Computed values

Q: What does PBEsol+DMFT give for the Ti-Ta-Al compound TiTa2Al2 (P4/mbm)?
A: The max. long-lived d moment (PM state) is 0.143 μ_B, the largest equal-time local magnetic moment of any d shell is 1.597 μ_B and the quasiparticle mass renormalization is 1.066.

Q: What does PBEsol+DMFT give for the Ir-Co-Ti compound IrCo6Ti5 (Cmmm)?
A: The max. long-lived d moment (PM state) is 0.286 μ_B, the largest equal-time local magnetic moment of any d shell is 1.611 μ_B and the quasiparticle mass renormalization is 1.429.

Task: estimate the PBEsol+DMFT result for the cobalt selenide Co2Se3 (P2_1/m).
Answer: max. long-lived d moment (PM state) 0.165 μ_B, largest equal-time local magnetic moment of any d shell 1.368 μ_B and quasiparticle mass renormalization 1.279

Q: What does PBEsol+DMFT give for the thulium manganese germanide TmMn2Ge2 (I4/mmm)?
A: The max. long-lived d moment (PM state) is 2.214 μ_B and the largest equal-time local magnetic moment of any d shell is 2.781 μ_B.

Q: What does PBEsol+DMFT give for CsMnBr3 (P63/mmc) (+1% biaxial strain in the (0001) plane) (remark: not the ground state)?
A: The max. long-lived d moment (PM state) is 4.846 μ_B and the largest equal-time local magnetic moment of any d shell is 4.862 μ_B.

Q: What does PBEsol+DMFT give for MnPtFe4 (Cmmm)?
A: The max. long-lived d moment (PM state) is 3.618 μ_B and the largest equal-time local magnetic moment of any d shell is 3.766 μ_B.

Task: estimate the PBEsol+DMFT result for CsCl-type RhAl.
Answer: max. long-lived d moment (PM state) 0.034 μ_B, largest equal-time local magnetic moment of any d shell 1.120 μ_B and quasiparticle mass renormalization 1.070

Q: What does PBEsol+DMFT give for the Nb-W-Mo compound NbWMo (C2/m) (at 16 GPa)?
A: The max. long-lived d moment (PM state) is 0.016 μ_B, the largest equal-time local magnetic moment of any d shell is 1.732 μ_B and the quasiparticle mass renormalization is 1.054.

Task: estimate the PBEsol+DMFT result for the manganese iridium copper germanide MnIr4CuGe2 (P4/mmm) (remark: not the ground state).
Answer: max. long-lived d moment (PM state) 3.786 μ_B and largest equal-time local magnetic moment of any d shell 3.907 μ_B